r2SCAN+rVV10 predicts that ScUBr6 (C2/m) has a magnetic moment of 0.00 μB per atom.
r2SCAN gives Cr2NbB4 (Immm, #71) a magnetic moment of 0.00 μB per atom.
r2SCAN gives TiLaSi (P4/nmm, #129) a magnetic moment of 0.00 μB per atom.
r2SCAN predicts that SnCoY (C2/m, #12) has a magnetic moment of 0.00 μB per atom.
r2SCAN predicts that MgSr2SbO6 (R-3, #148) has a magnetic moment of 0.10 μB per atom.
r2SCAN+U predicts that MoTiLiO4 (Cmcm, #63) has a magnetic moment of 0.00 μB per atom.
r2SCAN+rVV10 gives C22H12N6NiS4 (P-1, #2) a magnetic moment of 0.00 μB per atom.
r2SCAN+rVV10 gives AuGdKSe3 (Cmcm, #63) a magnetic moment of 1.09 μB per atom.
r2SCAN+rVV10 predicts that Sn3MnTe4 (Cmmm, #65) has a magnetic moment of 0.00 μB per atom.
r2SCAN+U predicts that CaZnV2O6 (P-1) has a magnetic moment of 0.20 μB per atom.
r2SCAN gives Eu6IO12 (R-3, #148) a magnetic moment of 1.95 μB per atom.
r2SCAN gives IrHfSr2O6 (C2/m, #12) a magnetic moment of 0.10 μB per atom.